Q: What does r2SCAN+rVV10 give for Sr₃Bi₂Te₂S₄ [R3̄m]?
A: The modulus of rigidity is 23 GPa and the Young's modulus is 58 GPa.

Q: What does AMSET without the carriers' screening of phonons (r2SCAN's bands fitted to HSE06's, with spin-orbit coupling) give for BaSiN₂ [Cmce]?
A: The hole mobility at 600 K (AMSET) is 3 cm² V⁻¹ s⁻¹, the peak thermoelectric power factor (PF) for holes calculated with AMSET at 600 K is 3.8 μW/(cm K²), the thermoelectric power from AMSET for 10¹⁹ holes/cm³ at 600 K is 440 μV K⁻¹, the ZT_max (p-type, T = 600 K, κph assumed) is 0.19, the hole drift mobility along the second-best axis at T = 600 K from AMSET is 3 cm² V⁻¹ s⁻¹ and the hole POP scattering rate at 600 K (undoped crystal) is 466.4 per ps.

Q: What does r²SCAN give for SrCa₂Rh [Pnma]?
A: The formation energy from the elements is -0.2 eV atom⁻¹.

Q: What does Boltzmann equation in the hybrid HSE06 give for GaAl₃O₆ [P1̄]?
A: The proportion of κ_lat carried by interband phonon tunnelling at 300 K in HSE06 is 2.86 %, the ratio of κL along the most conductive direction to that along the least conductive at 300 K (Boltzmann transport, HSE06) is 1.32, the min. principal κL (300 K, BTE, HSE06) is 18.26 W m-1 K-1, the HSE06 average phonon linewidth-to-frequency ratio at 300 K is 0.9 % and the direction-averaged lattice thermal conductivity κ_lat at 300 K from the HSE06 phonon BTE is 21.38 W m-1 K-1.

Task: estimate the HSE06, on the structure from r2SCAN+rVV10 result for SiSe [Cmc2₁].
Answer: HSE06 electronic dielectric constant 6.92

Task: estimate the Boltzmann equation in the hybrid HSE06 result for Y₂Sc₂Tl₂O [I4/mmm] (remark: without scattering by electrons; metallic, and in good metals electrons carry most of the heat; the lattice part leaves out scattering by electrons, so may be too high).
Answer: ratio of κL along the most conductive direction to that along the least conductive at 300 K (Boltzmann transport, HSE06) 3.53, min. principal κL (300 K, BTE, HSE06) 2.56 W m-1 K-1, direction-averaged lattice thermal conductivity κ_lat at 300 K from the HSE06 phonon BTE 6.86 W m-1 K-1 and directionally averaged HSE06 κL at 300 K with 20 nm grains 2.48 W m-1 K-1

Q: What does r²SCAN give for VFe₃Si₂ [C2/m] (no spin)?
A: The crystal density is 7.16 g/cm^3, the cohesive energy Ec is 4.94 eV atom⁻¹ and the DOS(EF) is 0.85 per eV per atom.

Task: estimate the r2SCAN+rVV10 result for CuHg₂Te₃ [Imm2].
Answer: bulk modulus 50 GPa

Task: estimate the HSE06+D3 result for MgCd₄S₅ [I4̄].
Answer: calculated Eg 2.7 eV

Task: estimate the Meep, on r2SCAN with the gap of HSE06 result for Mn₂VO₅ [Pnma] (gap: HSE06, wavelength: 193, period: 100, width: 30, height: 150).
Answer: wire-grid polarizer extinction ratio at 193 nm 37.4 dB and transmission of the wire grid at 193 nm 29 %

Task: estimate the r2SCAN+U result for pyr-FeF₃.
Answer: formation energy from the elements -2.6 eV atom⁻¹
When FeF3 (R-3c) is measured, the formation enthalpy is -1041.8 kJ/mol (powder, 298.15 K, gas equilibrium measurements).

Q: What does r2SCAN+U, with HSE06's ε∞ give for Li3Co3Ge6O16 [P21]?
A: The ω_max(Γ) with LO–TO splitting is 763 1/cm.

Q: What does r2SCAN+rVV10 give for CsSH [I4/m]?
A: The atomic volume is 25 Å³/atom.

Task: estimate the r²SCAN result for BiSbO₅ [P2₁2₁2₁].
Answer: atomic volume 15 Å³/atom

Task: estimate the HSE06 result for ZnAlBS₄ [I4̄].
Answer: calculated Eg^dir 4.14 eV, crystal density 2.91 g/cm^3 and signed distance to the hull of all other phases (positive above) 31 meV/atom

Q: What does r2SCAN, of the electrons alone, at long wavelengths give for Tl₂CdSnS₄ [I4̄2m]?
A: The optical anisotropy Δn is 0.148 and the n is 2.664.

Q: What does HSE06 give for scheelite-type SrMoO₄?
A: The calculated Eg^dir is 5.25 eV.

Task: estimate the HSE06 result for chalcopyrite CdGeP₂ [I4̄2d].
Answer: lattice thermal conductivity along the most conductive direction at 300 K from the Boltzmann transport equation with HSE06 15.55 W m-1 K-1

Q: What does r²SCAN give for ScTi₄N₄ [I4/m]?
A: The crystal density is 4.94 g/cm^3, the signed distance to the hull of all other phases (positive above) is 37 meV/atom, the cohesive energy Ec is 6.47 eV atom⁻¹ and the DOS(EF) is 0.32 per eV per atom.

Q: What does r2SCAN+rVV10 give for IrSb₆O₁₂ [R3̄]?
A: The Λ at κ_cum/κL = 0.5 (r2SCAN phonon BTE, 300 K) is 18.1 nm and the four-phonon scattering fraction for heat-carrying modes at 300 K from the Boltzmann transport equation with r2SCAN is 5.0 %.

Task: estimate the r²SCAN result for a Th₂Pd(111) slab [I4/mcm].
Answer: surface formation energy 1.3 J m⁻²

Task: estimate the r2SCAN+rVV10 result for cubic perovskite SrTiO₃.
Answer: crystal density 5.15 g/cm^3, signed distance to the hull of all other phases (positive above) -53 meV/atom and cohesive energy Ec 6.61 eV atom⁻¹
Experiment gives it a density of 5.13 g/cm³ (synthetic).

Task: estimate the HSE06 result for CaO2 [I4/mmm].
Answer: calculated Eg 5.0 eV

Q: What does r²SCAN give for MoGeAs [C2/m]?
A: The formation energy from the elements is -0.2 eV atom⁻¹.